| crystal | system | method | remark | result |
|---|---|---|---|---|
| gas-phase reaction GaMe2(NHEt) → GaHMe2 + HN=CHMe | - | CCSD(T)//PBE0-D3(BJ) | not checked against measurements | reaction enthalpy change, ΔH_rxn (298 K) 141.6 kJ/mol |
| gas-phase reaction Ta(OMe)5 + SiH4 → TaH(OMe)4 + SiH3(OMe) | - | r2SCAN-D4//PBE0-D3(BJ) | not checked against measurements | reaction enthalpy change, ΔH_rxn (298 K) 50.4 kJ/mol |
| gas-phase reaction La(OiPr)3 + H2O → La(OH)(OiPr)2 + iPrOH | - | r2SCAN-D4//PBE0-D3(BJ) | not checked against measurements | reaction enthalpy change, ΔH_rxn (298 K) 9.4 kJ/mol |
| the gas-phase abstraction Ir(MeCp)(chd) + NH2 → Ir(cyclo[CH2CHCHCHCHCH])(MeCp) + NH3 | chd: 1,3-cyclohexadiene | PBE0-D3(BJ)//ωB97X-D3(BJ) | the same calculation in ωB97M-V missed its lab check on transition metals' reaction enthalpies | enthalpy change from reactants to products at 298 K -73.9 kJ/mol |
| gas-phase proton-transfer reaction MoF6 + HCOOH → Mo(HCOO)F5 + HF | - | PW6B95-D3(BJ)//ωB97X-D3(BJ) | the same calculation in ωB97M-V missed its lab check on transition metals' reaction enthalpies | enthalpy change from reactants to products at 298 K 34.8 kJ/mol |
| the gas-phase reaction In(Me-amd)3 + H2O → In(OH)(Me-amd)2 + HMe-amd | Me-amd: N,N'-dimethylacetamidinato | ωB97M-V//PBE0-D3(BJ) | not checked against measurements | reaction enthalpy change, ΔH_rxn (298 K) 33.8 kJ/mol; Δ_rG (298 K, 1 bar) 22 kJ/mol; Δ_rG (500 K, 1 bar) 12 kJ/mol; Δ_rG (700 K, 1 bar) 1 kJ/mol |
| the gas-phase reaction H2O + Si(OCH3)(OSiH3)3 → Si(OH)(OSiH3)3 + CH3OH | second reactant: a molecular model of a methoxy group; surface modeled: silica | PW6B95-D3(BJ)//ωB97X-D3(BJ) | not checked against measurements | enthalpy change from reactants to products at 298 K 4.7 kJ/mol |
| gas-phase ligand exchange between TiI4 and SiH2Cl2 to form TiClI3 and SiH2ClI | - | r2SCAN-D4//ωB97X-D3(BJ) | not checked against measurements | enthalpy change from reactants to products at 298 K 6.0 kJ/mol |
| gas-phase reaction PhEt → cyclo[C(CH2)CHCHCHCHCH] + CH3 | PhEt: ethylbenzene | PBE0-D3(BJ) | - | molar enthalpy of reaction at 298 K 315.6 kJ/mol; entropy change on reaction at a temperature of 298 K and a pressure of 1 bar 158 J/(mol K) |
| gas-phase insertion pathway from SiCl(CH3)3 + SiH2 to CH3SiH2SiCl(CH3)CH3 | - | PW6B95-D3(BJ)//ωB97X-D3(BJ) | - | enthalpy change from reactants to products at 298 K -218.4 kJ/mol |
| the gas-phase ligand exchange Al(CH3)2Cl + AlH3 → AlH(CH3)Cl + AlH2(CH3) | - | ωB97M-V//ωB97X-D3(BJ) | not checked against measurements | enthalpy change from reactants to products at 298 K 4.1 kJ/mol; reaction Gibbs energy Δ_rG at 100 °C and 1 bar -4.0 kJ/mol; reaction Gibbs energy Δ_rG at 200 °C and 1 bar -6.2 kJ/mol; reaction Gibbs energy Δ_rG at 300 °C and 1 bar -8.4 kJ/mol; reaction Gibbs energy Δ_rG at 400 °C and 1 bar -10.7 kJ/mol |
| the gas-phase reaction CH3CH(CH3)CHC(CH3)CH3 → CH3CHCHC(CH3)CH3 + CH3 | - | ωB97M-V//PBE0-D3(BJ) | - | molar enthalpy of reaction at 298 K 303.9 kJ/mol |
| gas-phase reaction of Nb((CH3)3CN)(N(CH3)2)3 with NH3 to form the addition product Nb((CH3)3CNH)(N(CH3)2)3(NH2) | - | ωB97M-V//ωB97X-D3(BJ) | not checked against measurements | enthalpy change from reactants to products at 298 K -15.0 kJ/mol; reaction Gibbs energy Δ_rG at 100 °C and 1 bar 44.1 kJ/mol; reaction Gibbs energy Δ_rG at 200 °C and 1 bar 59.3 kJ/mol; reaction Gibbs energy Δ_rG at 300 °C and 1 bar 74.2 kJ/mol; reaction Gibbs energy Δ_rG at 400 °C and 1 bar 88.7 kJ/mol |
| gas-phase reaction TaEtCl4 → TaHCl4 + C2H4 | - | ωB97M(2)//PBE0-D3(BJ) | not checked against measurements | reaction enthalpy change, ΔH_rxn (298 K) 126.6 kJ/mol |
| gas-phase reaction TaI4 → TaI3 + I | - | rev-vdW-DF2//PBE0-D3(BJ) | not checked against measurements | molar enthalpy of reaction at 298 K 311.0 kJ/mol |
| the gas-phase reaction IrCp(CO)2 → IrCp(CO) + CO | - | rev-vdW-DF2//PBE0-D3(BJ) | not checked against measurements; a ground state's spin is unsure | molar enthalpy of reaction at 298 K 301.7 kJ/mol |
| gas-phase reaction Sc(NEtMe)3 → Sc(NHMe)(NEtMe)2 + C2H4 | - | r2SCAN-D4//PBE0-D3(BJ) | not checked against measurements | reaction enthalpy change, ΔH_rxn (298 K) 85.6 kJ/mol |
| gas-phase reaction SiHMe(OEt)2 → Si(OEt)2 + CH4 | - | ωB97M-V//PBE0-D3(BJ) | - | reaction enthalpy change, ΔH_rxn (298 K) 123.4 kJ/mol; Δ_rG (298 K, 1 bar) 81 kJ/mol; Δ_rG (500 K, 1 bar) 52 kJ/mol; Δ_rG (700 K, 1 bar) 24 kJ/mol |
| gas-phase reaction AlH2(acac) → AlH2 + acac | acac: acetylacetonate | r2SCAN-D4//PBE0-D3(BJ) | not checked against measurements | molar enthalpy of reaction at 298 K 561.0 kJ/mol |
| gas-phase reaction SiHMe(OEt)2 + H2O → SiMe(OH)(OEt)2 + H2 | - | r2SCAN-D4//PBE0-D3(BJ) | - | reaction enthalpy change, ΔH_rxn (298 K) -114.1 kJ/mol |
| gas-phase reaction ScCp3 → ScCp2 + Cp | - | ωB97M-V//PBE0-D3(BJ) | not checked against measurements | molar enthalpy of reaction at 298 K 296.9 kJ/mol |
| gas-phase reaction Mo(EtCp)2H2 + NH3 → Mo(EtCp)H2(NH2) + EtCpH | - | ωB97M-V//PBE0-D3(BJ) | not checked against measurements | reaction enthalpy change, ΔH_rxn (298 K) 218.7 kJ/mol; Δ_rG (298 K, 1 bar) 197 kJ/mol; Δ_rG (500 K, 1 bar) 182 kJ/mol; Δ_rG (700 K, 1 bar) 166 kJ/mol |
| gas-phase reaction cyclo[C(CCH)CHCHCHCHCH] → cyclo[C(CCH)CHCCHCHCH] + H | - | CCSD(T)//PBE0-D3(BJ) | - | molar enthalpy of reaction at 298 K 471.7 kJ/mol |
| gas-phase reaction SeH(iBu) → SeH2 + Me2C=CH2 | - | PBE0-D3(BJ) | not checked against measurements | reaction enthalpy change, ΔH_rxn (298 K) 76.3 kJ/mol; reaction entropy at a temperature of 298 K and a pressure of 1 bar 147 J/(mol K) |
| gas-phase reaction CH3CH(CH3)OH → CH3CHOH + CH3 | - | RPBE//PBE0-D3(BJ) | not checked against measurements | molar enthalpy of reaction at 298 K 312.4 kJ/mol |
| gas-phase abstraction reaction of RuCl2(CO)3 with SiH3 to give RuCl(CO)3 and SiH3Cl | - | ωB97M-V//ωB97X-D3(BJ) | this method missed its lab check on transition metals' reaction enthalpies | enthalpy change from reactants to products at 298 K -177.3 kJ/mol; reaction Gibbs energy Δ_rG at 100 °C and 1 bar -180.1 kJ/mol; reaction Gibbs energy Δ_rG at 200 °C and 1 bar -180.7 kJ/mol; reaction Gibbs energy Δ_rG at 300 °C and 1 bar -181.3 kJ/mol; reaction Gibbs energy Δ_rG at 400 °C and 1 bar -181.8 kJ/mol |
| the gas-phase reaction NiI2 → NiI + I | - | ωB97M-V//PBE0-D3(BJ) | not checked against measurements; spin-orbit coupling is treated only roughly | molar enthalpy of reaction at 298 K 210.0 kJ/mol |
| the gas-phase protolysis Pt(CH2CHCH2)2 + N2H4 → Pt(CH2CHCH2)(NH2NH) + CH3CHCH2 | - | CCSD(T)//ωB97X-D3(BJ) | the same calculation in ωB97M-V missed its lab check on transition metals' reaction enthalpies | enthalpy change from reactants to products at 298 K 35.0 kJ/mol |
| gas-phase reaction Al(CH3CH(CH2)CH3)2(Me-amd) → Al(CH3CH(CH2)CH2)(Me-amd) + CH3CH(CH3)CH3 | Me-amd: N,N'-dimethylacetamidinate | PBE0-D3(BJ) | not checked against measurements | molar enthalpy of reaction at 298 K 92.3 kJ/mol; entropy change on reaction at a temperature of 298 K and a pressure of 1 bar 155 J/(mol K) |
| gas-phase reaction CH3CH2SH + Si(CH3)(OSiH3)3 → CH4 + Si(OSiH3)3(SCH2CH3) | second reactant: a molecular model of a methyl; surface modeled: a low-k organosilicate | PBE0-D3(BJ)//ωB97X-D3(BJ) | not checked against measurements | enthalpy change from reactants to products at 298 K -55.7 kJ/mol |
| the gas-phase reaction AlH2F → AlH + HF | - | rev-vdW-DF2//PBE0-D3(BJ) | the same calculation in ωB97M-V missed its lab check | molar enthalpy of reaction at 298 K 294.2 kJ/mol |
| gas-phase reaction IrCp(CO)2 → Ir(CO)2 + Cp | - | ωB97M-V//PBE0-D3(BJ) | not checked against measurements; spin-orbit coupling is treated only roughly | molar enthalpy of reaction at 298 K 385.6 kJ/mol |